Computed values

According to optB88-vdW//rev-vdW-DF2, adsorbed Al(CH₃)₃ on Ru(0001) with preadsorbed F at 11.8 atoms/nm² (1.02 nm² cell) (remark: the same calculation in rev-vdW-DF2 missed its lab check on clean surfaces; it may split as it lands; an adsorbed state may be short-lived; it binds differently on the clean surface) has a change in adsorption energy from the clean surface (positive if weaker) of 0.03 eV.

According to rev-vdW-DF2, OH on Mo(321) at an initial Cp coverage of 2.4 nm⁻² (1.67 nm² cell) (remark: this method missed its lab check on clean surfaces; the layer rearranges into a lower form than its reference; the clean surface's cell may differ in width) has a change in adsorption energy from the clean surface (positive if weaker) of 0.21 eV.

At the r²SCAN+rVV10//rev-vdW-DF2 level, HCOO adsorbed on Rh(111) precovered with 1.9 (EtCp) per nm² (1.57 nm² cell) (remark: the same calculation in rev-vdW-DF2 missed its lab check on clean surfaces; the slab's lower magnetic state isn't used; the clean surface's cell may differ in width) shows a change in adsorption energy from the clean surface (positive if weaker) of -0.03 eV.

At the rev-vdW-DF2 level, adsorbed N₂O on Ir(111) with preadsorbed O at 9.7 atoms/nm² (1.03 nm² cell) (remark: this method missed its lab check on clean surfaces; the search may have missed a lower arrangement of the layer; it binds differently on the clean surface) shows a change in adsorption energy from the clean surface (positive if weaker) of 0.34 eV.